Formula, Case, Method, Largest C–Mo–Cg angle (Cg = Cp ring centroid) [°], Smallest carbon–molybdenum–hydrogen angle [°], Maximum C–Mo–H valence angle [°], Cg–Mo–H angle (Cg = Cp ring centroid) [°]
gaseous MoCpH(CO)3, name: tricarbonyl(cyclopentadienyl)hydridomolybdenum, ωB97X-D3(BJ), 126, 66, 124, 115